First-principles data

According to DFT-r2SCAN, GaSb (F-43m) with O on 3.12% of the Sb sites (5.5×10²⁰ cm⁻³) (periodic array of neutral dopants, at the undoped r2SCAN+rVV10 lattice, a competing form, site symmetry -43m) (remark: not checked against measurements) has an energy with respect to the energetically favoured geometry of site symmetry 3m of 0.12 eV, an avg. NN bond length at the O atom of 2.185 Å and an O displacement from the substitutional site of 0.00 Å.